Crystal; Symmetry; System; Method; Remark; Result
Cd3Mn2Te5; R-3m, no. 166; FM; DFT-PBE; -; "density of electronic states g(E) within roughly 0.4 eV on either side of the Fermi level 0.331 states/eV per atom; spin polarisation in the vicinity of the Fermi level 22.49 %; highest spin moment of any atom 4.464 Bohr magnetons"
AlB2GaN4; Pmm2, no. 25; -; rVV10; -; softest optical mode frequency at q = 0 (negative if unstable) 28.13 cm⁻¹
Co4MoTa; F-43m, no. 216; -; DFT-PBE; -; density of electronic states g(E) within roughly 0.2 eV on either side of the Fermi level 1.716 states/eV per atom
S2SeSn3; C2/m, no. 12; uniaxial [001] strain of -1%; rev-vdW-DF2; -; "a-axis lattice constant 11.64 angstrom; lattice constant b 4.161 angstrom; length of lattice vector c 12.37 angstrom; density 5.535 g/cm³; avg. NN distance rNN 2.654 angstrom; smallest first-neighbour distance of selenium 2.744 angstrom"
Ga2AlInAsBi3; Cm; -; MACE-MPA-0 (machine-learned potential); -; "shear modulus (VRH average) 14.97 GPa; polycrystalline Young's modulus (Hill) 39.99 GPa"
Li2O3S; Cc, no. 9; -; WC; doubtful; electron effective mass 1.46 m₀
rock salt SSc; Fm-3m, no. 225; -; PET-OMat-S (machine-learned potential); -; "polycrystalline P-wave velocity 6.473 km/s; transverse wave speed cT in a polycrystalline solid 3.332 km/s; elastic-constant Debye temperature TD 425.5 K"
CaO6SrZr2; Cmmm, no. 65; -; rigid-ion Morse (force field); -; volume 13.7 Å³/atom